crystal & space group & system & functional & result \\
\hline
SnCuAu$_2$ & R3m, No. 160 & - & DFT-PBEsol & lowest optical phonon at the zone centre (negative if imaginary) 80.21 cm⁻¹; resistivity from phonons at 300 K (in the basal plane) 11.95 μΩ cm; resistivity from phonons at 300 K (along c) 14.42 μΩ cm; electron-phonon coupling constant λ 0.586; electrons' mean free path at 300 K 8.379 nm \\
Sr$_2$AsCl & R-3m, No. 166 & (0001) in-plane biaxial strain of +2% & DFT (r2SCAN) & lowest optical phonon at the zone centre (negative if imaginary) 80.08 cm⁻¹; mean electronic relative permittivity 4.997; long-wavelength refractive index (mean over directions) 2.235 \\